Computed values

ferroelectric orthorhombic hafnium oxide, Ti substituting for Hf, charge +2, spin 1, about C1 symmetry, nucleus: Hf with 7 O at 2.02 to 2.28 Å, 2.28 Å from the atom with the most spin / PBEsol on HSE06 geometries (remark: hardly checked against measurements for such a metal; a lower, rearranged state exists; the electron may be partly the host's own; the isotropic part lacks core polarization) / ¹⁷⁷Hf Fermi contact hyperfine interaction: -5.80 MHz / dipolar ¹⁷⁷Hf hyperfine coupling constant T (A∥ = a_iso + 2T): -0.17 MHz